{"formula": "As in place of one Ru atom 4.6 Å below the Ru(10-10) surface", "xc": "rev-vdW-DF2", "height of the arsenic atom over the uppermost atoms of the pristine surface [angstrom]": -4.60, "As offset from the lattice site [angstrom]": 0.01, "shortest As–Ru distance [angstrom]": 2.66, "Bader charge on As [e]": -0.05, "maximum relaxation distance of any host atom [angstrom]": 0.05}
{"formula": "one As atom filling a single Si vacancy 5.4 Å beneath the Sc-terminated (010) facet of ScSi", "case": "axes c < a < b", "xc": "rev-vdW-DF2", "height of the arsenic atom over the uppermost atoms of the pristine surface [angstrom]": -5.28, "As offset from the lattice site [angstrom]": 0.11, "shortest As–Si distance [angstrom]": 2.58, "shortest As–Sc distance [angstrom]": 2.71, "Bader charge on As [e]": -1.48, "maximum relaxation distance of any host atom [angstrom]": 0.07}
{"formula": "As substituting for one Al atom in the top layer of Al/Ru-terminated RuAl(110)", "xc": "rev-vdW-DF2", "height of the arsenic atom over the uppermost atoms of the pristine surface [angstrom]": 0.05, "As offset from the lattice site [angstrom]": 0.05, "shortest As–Ru distance [angstrom]": 2.55, "shortest As–Al distance [angstrom]": 3.07, "Bader charge on As [e]": -0.12, "maximum relaxation distance of any host atom [angstrom]": 0.08}
{"formula": "single As-for-Si substitution 0.5 Å deep in the Si/Ti-terminated C54-TiSi2(131) slab", "case": "indexed with a < b < c", "xc": "rev-vdW-DF2", "height of the arsenic atom over the uppermost atoms of the pristine surface [angstrom]": -0.34, "As offset from the lattice site [angstrom]": 0.21, "shortest As–Ti distance [angstrom]": 2.56, "shortest As–Si distance [angstrom]": 2.57, "Bader charge on As [e]": -0.78, "maximum relaxation distance of any host atom [angstrom]": 0.17}
{"formula": "substitutional As at a site 1.8 Å below the Ir(100) surface", "xc": "rev-vdW-DF2", "remark": "the real surface reconstructs, unlike this one; metastable, as a structure with a displaced host atom lies lower", "height of the arsenic atom over the uppermost atoms of the pristine surface [angstrom]": -1.62, "As offset from the lattice site [angstrom]": 0.21, "shortest As–Ir distance [angstrom]": 2.55, "Bader charge on As [e]": 0.50, "maximum relaxation distance of any host atom [angstrom]": 0.05}
{"formula": "substitutional As on one Si site 2.7 Å below the Si-terminated IrSi(011) surface", "case": "axis convention b < a < c", "xc": "rev-vdW-DF2", "height of the arsenic atom over the uppermost atoms of the pristine surface [angstrom]": -2.58, "As offset from the lattice site [angstrom]": 0.12, "shortest As–Ir distance [angstrom]": 2.44, "shortest As–Si distance [angstrom]": 2.84, "Bader charge on As [e]": 0.39, "maximum relaxation distance of any host atom [angstrom]": 0.27}
{"formula": "As in place of one Si atom 6.1 Å below the Si-terminated CoSi2(111) surface", "xc": "rev-vdW-DF2", "height of the arsenic atom over the uppermost atoms of the pristine surface [angstrom]": -6.07, "As offset from the lattice site [angstrom]": 0.03, "shortest As–Co distance [angstrom]": 2.32, "shortest As–Si distance [angstrom]": 2.73, "Bader charge on As [e]": -0.12, "maximum relaxation distance of any host atom [angstrom]": 0.07}
{"formula": "As_Si in CsCl-type RuSi(110) (Ru/Si termination, site depth 2.1 Å)", "xc": "rev-vdW-DF2", "height of the arsenic atom over the uppermost atoms of the pristine surface [angstrom]": -2.06, "As offset from the lattice site [angstrom]": 0.05, "shortest As–Ru distance [angstrom]": 2.44, "shortest As–Si distance [angstrom]": 2.96, "Bader charge on As [e]": 0.19, "maximum relaxation distance of any host atom [angstrom]": 0.11}
{"formula": "one As atom filling a single Nb vacancy 4.1 Å beneath the Si-terminated (10-12) facet of NbSi2", "xc": "rev-vdW-DF2", "remark": "metastable, as a structure with a displaced host atom lies lower", "height of the arsenic atom over the uppermost atoms of the pristine surface [angstrom]": -3.87, "As offset from the lattice site [angstrom]": 0.71, "shortest As–Si distance [angstrom]": 2.49, "shortest As–Nb distance [angstrom]": 2.71, "Bader charge on As [e]": -0.48, "maximum relaxation distance of any host atom [angstrom]": 0.41}
{"formula": "substitutional As at a site 5.4 Å below the Cu(100) surface", "xc": "rev-vdW-DF2", "height of the arsenic atom over the uppermost atoms of the pristine surface [angstrom]": -5.32, "As offset from the lattice site [angstrom]": 0.03, "shortest As–Cu distance [angstrom]": 2.58, "Bader charge on As [e]": -0.24, "maximum relaxation distance of any host atom [angstrom]": 0.09}
{"formula": "substitutional As on one Si site 3.1 Å below the Si-terminated PtSi(011) surface", "case": "axis convention b < a < c", "xc": "rev-vdW-DF2", "height of the arsenic atom over the uppermost atoms of the pristine surface [angstrom]": -2.99, "As offset from the lattice site [angstrom]": 0.07, "shortest As–Pt distance [angstrom]": 2.50, "shortest As–Si distance [angstrom]": 2.97, "Bader charge on As [e]": 0.37, "maximum relaxation distance of any host atom [angstrom]": 0.21}
{"formula": "As_Al in the surface plane of γ-TiAl(110) (Al termination)", "case": "Miller indices refer to the four-atom cell", "xc": "rev-vdW-DF2", "height of the arsenic atom over the uppermost atoms of the pristine surface [angstrom]": -0.16, "As offset from the lattice site [angstrom]": 0.16, "shortest As–Al distance [angstrom]": 2.63, "shortest As–Ti distance [angstrom]": 2.71, "Bader charge on As [e]": -1.44, "maximum relaxation distance of any host atom [angstrom]": 0.06}
{"formula": "single As-for-Co substitution 0.2 Å under the mixed Al–Co termination of CoAl(110)", "case": "As moves off-site on relaxation", "xc": "rev-vdW-DF2", "height of the arsenic atom over the uppermost atoms of the pristine surface [angstrom]": 1.57, "As offset from the lattice site [angstrom]": 2.28, "shortest As–Co distance [angstrom]": 2.25, "shortest As–Al distance [angstrom]": 2.58, "Bader charge on As [e]": -0.77, "maximum relaxation distance of any host atom [angstrom]": 0.10}
{"formula": "As in place of one Rh atom 3.3 Å below the Si-terminated MnP-type RhSi(011) surface", "case": "axes b < a < c", "xc": "rev-vdW-DF2", "remark": "a whole plane shifted sideways, so it may depend on the slab's size", "height of the arsenic atom over the uppermost atoms of the pristine surface [angstrom]": -3.13, "As offset from the lattice site [angstrom]": 0.34, "shortest As–Si distance [angstrom]": 2.50, "shortest As–Rh distance [angstrom]": 2.59, "Bader charge on As [e]": -0.17, "maximum relaxation distance of any host atom [angstrom]": 0.53}
{"formula": "As_Si in δ-Ni2Si(100) (Ni termination, depth 0.6 Å)", "case": "b < a < c setting, As relaxes off-site", "xc": "rev-vdW-DF2", "height of the arsenic atom over the uppermost atoms of the pristine surface [angstrom]": 0.22, "As offset from the lattice site [angstrom]": 0.83, "shortest As–Ni distance [angstrom]": 2.29, "Bader charge on As [e]": -0.13, "maximum relaxation distance of any host atom [angstrom]": 0.16}
{"formula": "As in place of one Al atom 4.4 Å below the Al/Ir-terminated IrAl(110) surface", "xc": "rev-vdW-DF2", "height of the arsenic atom over the uppermost atoms of the pristine surface [angstrom]": -4.34, "As offset from the lattice site [angstrom]": 0.05, "shortest As–Ir distance [angstrom]": 2.51, "shortest As–Al distance [angstrom]": 3.05, "Bader charge on As [e]": 0.37, "maximum relaxation distance of any host atom [angstrom]": 0.09}
{"formula": "As in place of one N atom 4.3 Å below the TiN(100) surface", "xc": "rev-vdW-DF2", "remark": "run without spin, though it may be magnetic", "height of the arsenic atom over the uppermost atoms of the pristine surface [angstrom]": -4.22, "As offset from the lattice site [angstrom]": 0.07, "shortest As–Ti distance [angstrom]": 2.31, "Bader charge on As [e]": -1.11, "maximum relaxation distance of any host atom [angstrom]": 0.31}
{"formula": "As_Si in TiSi(210) (Si/Ti-terminated, site depth 3.4 Å)", "case": "axes b < c < a", "xc": "rev-vdW-DF2", "height of the arsenic atom over the uppermost atoms of the pristine surface [angstrom]": -3.31, "As offset from the lattice site [angstrom]": 0.07, "shortest As–Si distance [angstrom]": 2.50, "shortest As–Ti distance [angstrom]": 2.51, "Bader charge on As [e]": -1.36, "maximum relaxation distance of any host atom [angstrom]": 0.08}
{"formula": "As in place of one N atom 4.8 Å below the N-terminated ε-TaN(10-11) surface", "xc": "rev-vdW-DF2", "height of the arsenic atom over the uppermost atoms of the pristine surface [angstrom]": -4.76, "As offset from the lattice site [angstrom]": 0.14, "shortest As–Ta distance [angstrom]": 2.30, "Bader charge on As [e]": -0.98, "maximum relaxation distance of any host atom [angstrom]": 0.36}
{"formula": "As_Al in RhAl(110) (Al/Rh-terminated, site depth 4.3 Å)", "xc": "rev-vdW-DF2", "height of the arsenic atom over the uppermost atoms of the pristine surface [angstrom]": -4.30, "As offset from the lattice site [angstrom]": 0.01, "shortest As–Rh distance [angstrom]": 2.50, "shortest As–Al distance [angstrom]": 3.04, "Bader charge on As [e]": 0.14, "maximum relaxation distance of any host atom [angstrom]": 0.08}
{"formula": "substitutional As on one Si site 3.0 Å below the Si-terminated NiSi2(111) surface", "xc": "rev-vdW-DF2", "height of the arsenic atom over the uppermost atoms of the pristine surface [angstrom]": -3.00, "As offset from the lattice site [angstrom]": 0.04, "shortest As–Ni distance [angstrom]": 2.40, "shortest As–Si distance [angstrom]": 2.78, "Bader charge on As [e]": -0.04, "maximum relaxation distance of any host atom [angstrom]": 0.12}